VCu3O6 (Cmc21), (100) surface, 7.9 Å film by DFT (LDA) => mean density of states in a window of roughly ±0.2 eV centred on E_F 0.596 states/eV per atom, DOS spin polarization near E_F 2.78 %, max. atomic spin moment m_s 0.468 Bohr magnetons
Y3ZnGa2 (P4/mmm), (110) surface, 5.0 Å film by HSE12s (remark: doubtful) => mean density of states in a window of roughly ±0.2 eV centred on E_F 0.838 states/eV per atom
monoclinic La2PtSn2 (C2/m) by BEEF-vdW => mean density of states in a window of roughly ±0.2 eV centred on E_F 0.649 states/eV per atom
monoclinic Mg4CuGa (C2/c), (001) slab, film 7.2 angstroms in thickness by DFT (LDA) => mean density of states in a window of roughly ±0.2 eV centred on E_F 0.431 states/eV per atom
MnMoP2 (P63/mmc), (11-20) surface, 6.4 Å film by DFT (PBEsol) => mean density of states in a window of roughly ±0.2 eV centred on E_F 0.964 states/eV per atom, DOS spin polarization near E_F 4.38 %, max. atomic spin moment m_s 1.216 Bohr magnetons
tetragonal Zr4NbZn5 (P4/mmm), (110) slab, film 9.5 angstroms in thickness by HSEsol => mean density of states in a window of roughly ±0.2 eV centred on E_F 0.575 states/eV per atom
Hf8Sn (I4/mmm), (100) surface, 18.9 Å film by DFT (PBEsol) => mean density of states in a window of roughly ±0.2 eV centred on E_F 1.083 states/eV per atom
trigonal RhNi2Te6 (P-31m), (11-20) slab, film 13.4 angstroms in thickness by r2SCAN+rVV10 => mean density of states in a window of roughly ±0.2 eV centred on E_F 0.483 states/eV per atom